Computed values

grain boundary diffusion of O along the Σ5 (310)[001] symmetric tilt grain boundary in fcc Au
functional: r2SCAN meta-GGA
remark: this method missed its lab check
solute segregation energy from the preferred site in bulk gold (negative for binding): -0.58 eV

gaseous Si(CF3)Cl3, name: trichloro(trifluoromethyl)silane
functional: G0W0@ωB97X-D3(BJ)//ωB97X-D3(BJ)
remark: not checked against measurements
IE of occupied level 11, numbered from the top with degenerate levels merged: 20.4 eV
IE of occupied level 12, numbered from the top with degenerate levels merged: 20.5 eV
IE of occupied level 13, numbered from the top with degenerate levels merged: 23.8 eV
IE of occupied level 14, numbered from the top with degenerate levels merged: 26.1 eV
IE of occupied level 15, numbered from the top with degenerate levels merged: 27.1 eV
IE of occupied level 16, numbered from the top with degenerate levels merged: 38.4 eV

amorphous GaZnO_x (Ga/Zn = 1/1), O atom (bonded to 2 Ga and 1 Zn; 2.86 Å from the defect) at an O vacancy holding two H (charge +2; as one H on metal and a hydroxyl; the missing O was bonded to 2 Ga and 1 Zn; nearest metals Ga at 1.9 Å, Ga at 1.9 Å, Ga at 3.5 Å, Zn at 3.8 Å and Ga at 3.8 Å)
functional: LAK on r2SCAN geometries
remark: such values missed their lab check; a learned potential made the glass; includes a lasting rearrangement of the glass
¹⁷O C_Q: 5.41 MHz

adsorbate-free Cu (111) facet, C atom (bonded to 3 H and C; one of 3 alike) of intact adsorbed tBuNHNH2, coverage 1.14 per nm²
functional: r2SCAN on r2SCAN+rVV10 geometries
Bader atomic charge q(C) in the electronic ground state: -0.02 e
initial-state C 1s CLS range over like atoms (max − min): 0.38 eV

wurtzite gallium mononitride (P6_3mc), interstitial As atom (As_i), charge +3, no free-carrier scattering, averaged over directions
functional: r2SCAN + T-matrix and Boltzmann transport
remark: this method missed its lab check on dopants that give free carriers; the defect's scattering is probably a little low; rough, as it's largely extrapolated to long waves
lattice thermal conductivity (LTC) with 1 × 10^21 defects/cm^3 at room temperature: 21.4 W/mK

α-germanium, Ir at a substitutional site (Ir_Ge), neutral, 1 unpaired electron, 1e20 defects/cm³
functional: r2SCAN + T-matrix and Boltzmann transport
remark: this method missed its lab check; leaves out scattering by the defect's spin or reorientation
average defect scattering rate of 0.5 THz phonons from mass contrast alone: 0.032 ns⁻¹
average defect scattering rate of 1 THz phonons from mass contrast alone: 0.74 ns⁻¹
average defect scattering rate of 1.5 THz phonons from mass contrast alone: 10 ns⁻¹
average defect scattering rate of 2 THz phonons from mass contrast alone: 63 ns⁻¹
average defect scattering rate of 3 THz phonons from mass contrast alone: 23 ns⁻¹
average defect scattering rate of 4 THz phonons from mass contrast alone: 9.4 ns⁻¹

CH(ads) on θ-CuAl2(001) (Al-term., 5.5 N/nm² preadsorbed), 1.46 nm² cell
functional: rev-vdW-DF2
remark: the surface itself rearranges
minimum bond length from adsorbed-species carbon to surface aluminum: 1.99 angstrom
C–H bond length in the adsorbate: 1.11 angstrom

(110)-oriented silicon in which every top surface atom carries one H atom, etch step F2(g) → F (on a further H) + F (on the site's own Si), with the surface's Si-Si (the named bond) and Si-H parted, which frees HF, with the surface's Si-Si formed (the first reaction of F2 near the Si-Si back bond of (*Si)(*SiH)2SiF), 1.25 nm² cell
functional: rev-vdW-DF2//r2SCAN+rVV10
remark: not checked against measurements
reaction energy from separated reactants to product: -5.89 eV